[r²SCAN+SOC] Cs2TaBr6 (No. 225): density of states within about 0.2 eV of the Fermi energy = 0.977 states/eV per atom
[TM] Cr3Ru (P4/mmm) (remark: doubtful): density of states within about 0.2 eV of the Fermi energy = 0.831 states/eV per atom, average band velocity magnitude at EF = 2.909 10⁵ m/s, spin polarisation near the Fermi level = 51.51 %, largest on-site spin moment = 1.690 μB
[HSE06] Mg2Pt4Pd2B, film with its surfaces parallel to the (101) planes, film thickness ~9 Å, {111}-oriented with respect to the parent cubic axes, Ag in place of the outermost Mg (remark: doubtful): density of states within about 0.2 eV of the Fermi energy = 0.324 states/eV per atom
[HSE06] RbTmO2 (No. 166) (remark: doubtful: the run may have ended in a false, metastable or unconverged electronic or spin state): density of states within about 0.2 eV of the Fermi energy = 0.785 states/eV per atom, spin polarisation near the Fermi level = -100 %
[HSE06] CsK2Au2(100) surface (No. 36), 10.3-Å-thick slab: density of states within about 0.2 eV of the Fermi energy = 0.444 states/eV per atom
[HSE06] Sr5Ca2(110) surface (No. 12), 10.6-Å-thick slab: density of states within about 0.2 eV of the Fermi energy = 1.117 states/eV per atom
[PBEsol] Ir2PdSn4(10-11) surface (No. 166), 7.2-Å-thick slab: density of states within about 0.2 eV of the Fermi energy = 0.516 states/eV per atom
[PBEsol] TiNbPdZn(110) surface (No. 99), 7.9-Å-thick slab: density of states within about 0.2 eV of the Fermi energy = 0.807 states/eV per atom
[HSE12s] Pd4Ag5(001) surface (No. 139), 4.0-Å-thick slab (remark: doubtful): density of states within about 0.2 eV of the Fermi energy = 0.282 states/eV per atom
[r²SCAN-L] HfVGa (P4/nmm), (100) surface, 9.2 Å film: density of states within about 0.2 eV of the Fermi energy = 1.040 states/eV per atom
[SCAN+rVV10] TaMo3(110) surface (No. 225), 13.4-Å-thick slab (remark: doubtful): density of states within about 0.2 eV of the Fermi energy = 0.629 states/eV per atom
[HSE06] Zr4FeAg(101) surface (No. 124), 8.4-Å-thick slab: density of states within about 0.2 eV of the Fermi energy = 0.733 states/eV per atom
[r2SCAN] SrPdRuGe2 (No. 119): density of states within about 0.2 eV of the Fermi energy = 0.311 states/eV per atom
[r2SCAN] Pd8AgGa2 (C2/m), (110) surface, 11.4 Å film: density of states within about 0.2 eV of the Fermi energy = 0.449 states/eV per atom
[PBEsol] MnFe3Co, (010) film, about 8 Å thick (on the ordered crystal's own axes), with Ni for the outermost Mn: density of states within about 0.2 eV of the Fermi energy = 1.231 states/eV per atom, spin polarisation near the Fermi level = -2.75 %, largest on-site spin moment = 2.717 μB
[r2SCAN] Mn2CoAl2B2(100) surface (No. 65), 7.1-Å-thick slab: density of states within about 0.2 eV of the Fermi energy = 0.471 states/eV per atom, spin polarisation near the Fermi level = -11.63 %, largest on-site spin moment = 3.324 μB